{"formula": "SrRhNi", "sg": "Imma", "xc": "HISS", "density of states within about 0.2 eV of the Fermi level [states/eV per atom]": 0.458}
{"formula": "WMoSi2", "sg": "P21/m", "xc": "HSE12s", "computed band gap [eV]": 0.00}